GGA-PBEsol gives HfTe (P-6m2) (at 4 GPa) a density of states within about 0.2 eV of the Fermi energy of 0.115 states/eV per atom.
GGA-PBEsol predicts that monoclinic Ag2CuSiSSe3 (Cm, No. 8) has a density of states within about 0.2 eV of the Fermi energy of 0.609 states/eV per atom.
DD-r2SCANH predicts that tetragonal K2BeGeTe4 (I-4, No. 82) (ε_biax = +1% in the (001) plane) has a theoretical Eg (direct) of 2.363 eV.
PET-OMAD-S (machine-learned potential) gives Mo6PtIr (Pm-3) a ΔHf of -0.1 eV atom⁻¹.
BEEF-vdW gives PtV2S4Se2 (C2/m) (on the lattice of PtNb2S4Se2) a density of states within about 0.2 eV of the Fermi energy of 0.224 states/eV per atom.
r²SCAN gives tetragonal ScZr3Ge2 (P-4m2, No. 115) a ΔHf of -0.7 eV atom⁻¹.
LDA gives tetragonal MgNbPt2 (P4/mmm, No. 123) a lowest q = 0 optical phonon frequency ν_opt (minus sign if imaginary) of 98.76 1/cm.
PBEsol+SOC gives Ir5Co (P4/mmm) a theoretical energy band gap of 0.0 eV.
r2SCAN+D3(BJ)-ATM predicts that orthorhombic Sr2ZnO3 (Pnma, No. 62) has a ΔHf of -2.6 eV atom⁻¹.
GGA-PBEsol gives tetragonal Ta6Zn2AlIn3 (I4mm, No. 107) a density of states within about 0.4 eV of the Fermi energy of 0.425 states/eV per atom.
r²SCAN predicts that monoclinic Ta2CrMn2Fe (C2/m, No. 12) (remark: doubtful; without LO-TO splitting) has a highest optical phonon frequency at Γ of 396 1/cm.
GGA-PBEsol predicts that Ni2Cu2Ge (P-3m1) has a ΔHf of 0.0 eV atom⁻¹.
r²SCAN gives tetragonal Ta3Cr (P4/mmm, No. 123) (ε_biax = -1% in the (100) plane) a length of lattice vector c of 6.533 Å, a theoretical density of 15.16 g cm⁻³, a mean nearest-neighbour distance of 2.728 Å, a smallest first-neighbour distance of chromium of 2.687 Å, a longest center-to-vertex distance in the Cr coordination polyhedron of 2.687 Å and a lattice strain Δd/d0 of the (100) planes of 1.286 %.
r2SCAN+D3(BJ) predicts that monoclinic LiLa2NbO6 (P21/c, No. 14) (ε_biax = +1% in the (001) plane) has a total (electronic + ionic) dielectric constant of 34.
r²SCAN predicts that monoclinic GeSi3 (P2/m, No. 10) (ε_biax = -1% in the (010) plane) has a lowest q = 0 optical phonon frequency ν_opt (minus sign if imaginary) of 81.84 1/cm.
HSE gives monoclinic aluminum orthoarsenate (P2/c, No. 13) (remark: without LO-TO splitting) a highest optical phonon frequency at Γ of 860 1/cm.